Simulation summary

r2SCAN meta-GGA gives amorphous Ti42Si8N50 (spin-unpolarized, bonds defined by d ≤ r_cov(A) + r_cov(B) + 0.45 Å) (remark: a learned potential made the glass) a partial coordination number of Si around N of 0.48, a partial coordination number of Ti around N of 4.30, a partial coordination number of N around Si of 2.90, a mean Si-Si coordination number of 0.47, a partial coordination number of Ti around Si of 4.03 and a partial coordination number of N around Ti of 5.16.